DFT results

Formula	Symmetry	System	Method	Theoretical band-gap energy [eV]	experiment
thortveitite-type In2Ge2O7	C2/m	-	HSE06@PBE	3.77	band gap = 4.43 eV
NbWMo2	Fm-3m	-	GGA-PBE	0.00	-
CsNaF2	R-3m	+0.5% biaxial strain in the (0001) plane	GGA-PBE	5.43	-
RbCdBr3	P63/mmc	-	PBE0	4.49	-